Computed values

According to GGA-PBEsol, Pt6Cu5As in Immm has an E_f of -0.17 eV atom⁻¹. According to SevenNet-l3i5 (machine-learned potential), Ca2Sr2SiGe in Imma has an E_f of -0.50 eV atom⁻¹.